DFT results

crystal & system & method & remark & adsorption energy relative to that on the clean surface (positive = destabilized) [eV] \\
\hline
H₂ on Ru(101̄5) with 2.4 Me-amd nm⁻² preadsorbed & 1.69 nm² cell, Me-amd: N,N'-dimethylacetamidinate & r2SCAN+rVV10//rev-vdW-DF2 & the same calculation in rev-vdW-DF2 missed its lab check on clean surfaces; an adsorbed state may be short-lived; it may split as it lands; the clean surface's cell may differ in width & 0.17 \\
O₂ adsorbed on (111)-oriented iridium after prior adsorption of 1.9 C₅H₅ groups per nm² & periodic surface cell of 1.61 square nanometres & rev-vdW-DF2 & this method missed its lab check on clean surfaces; an adsorbed state may be short-lived; the layer has a lower arrangement that the search missed; the clean surface's cell may differ in width & -0.10 \\
SiH3Cl adsorbed on Si-terminated NbSi2(10-12) precovered with 5.2 I per nm² & 1.53 nm² cell & RPBE//rev-vdW-DF2 & the same calculation in rev-vdW-DF2 missed its lab check on clean surfaces; an adsorbed state may be short-lived; it binds differently on the clean surface & 0.50 \\
CH₃O on the Rh(211) surface at a hexafluoroacetylacetonate precoverage of 1.7 nm⁻² & 1.78 nm² cell, hfac: hexafluoroacetylacetonate & r2SCAN+rVV10//rev-vdW-DF2 & the same calculation in rev-vdW-DF2 missed its lab check on clean surfaces; the layer has a lower arrangement that the search missed; the search may have missed a lower arrangement of the layer; the slab's lower magnetic state isn't used; the clean surface's cell may differ in width & 0.00 \\
SiHI₂ adsorbed on the Si-terminated CoSi₂(111) surface pre-covered by 9.0 Cl nm⁻² & periodic surface cell of 1.12 square nanometres & r2SCAN+rVV10//rev-vdW-DF2 & the same calculation in rev-vdW-DF2 missed its lab check on clean surfaces; an adsorbed state may be short-lived; may include a further rebuilding of the surface & 2.10 \\